Computed values

1. gaseous PhNHMe, name: N-methylaniline: ωB97X-D3(BJ) longest C-C bond length 1.409 Å